DFT results

1. ZrSSe [P3m1], 2D sheet, thickness of 4 layers: HSE06@PBE (remark: doubtful) E_vac − E_CBM 4.90 eV
2. (11-20)-oriented InAlO3 surface [R3c], thickness t = 10.3 Å: PBEsol+D3 E_vac − E_CBM 4.80 eV
3. (110)-oriented zinc-blende aluminum nitride surface, thickness t = 6.2 Å: HSE06@PBE E_vac − E_CBM 2.96 eV; vs experiment: AlN (phase not stated): electron affinity = 1.9 eV (clean surface, approximate)
4. (010)-oriented Li2ScBiS4 surface [C2/m], thickness t = 9.4 Å: PBEsol E_vac − E_CBM 3.91 eV
5. tetragonal GeS2 [I-42d], (110) surface, 9.8 Å film: HSE06@PBE E_vac − E_CBM 4.29 eV
6. B4N3P [R-3m], 2D sheet, thickness of 3 layers: LDA (remark: doubtful) E_vac − E_CBM 3.54 eV
7. MgCd2SeTe2 [P3m1], (11-20) surface, 6.8 Å film: LDA E_vac − E_CBM 4.10 eV
8. (010)-oriented aragonite-type lead carbonate surface, thickness t = 10.5 Å: PBE E_vac − E_CBM 3.30 eV
9. PbSO3 [P21/m], (010) surface, 8.1 Å film: LAK E_vac − E_CBM 3.45 eV
10. (10-11)-oriented ordered Hf0.2Zr0.8Se2 surface [R-3m], thickness t = 8.5 Å: PBE E_vac − E_CBM 5.39 eV
11. w-BN [P63mc], (10-10) surface, 8.8 Å film: optB88-vdW E_vac − E_CBM 2.76 eV; vs experiment: BN (cubic, F-43m): electron affinity = -0.3 eV
12. (100)-oriented boron thiophosphate surface [I-4], thickness t = 13.2 Å: revTPSS E_vac − E_CBM 3.32 eV
13. SnSb2Te4 [R-3m], 2D sheet, thickness of 2 layers: rev-vdW-DF2 E_vac − E_CBM 4.51 eV
14. 3R-MoSe2 [R3m], sheet, 2 layers: HSE06@PBE (remark: doubtful) E_vac − E_CBM 3.61 eV
15. zinc-blende GaAs [F-43m], (110) surface, 4.1 Å film: PBE E_vac − E_CBM 3.74 eV; vs experiment: electron affinity = 4.07 eV (single crystal, (110) face, photoelectric threshold minus gap)
16. indium oxychloride [Pmmn], 2D sheet, 1 layer thick: HSE06 E_vac − E_CBM 4.58 eV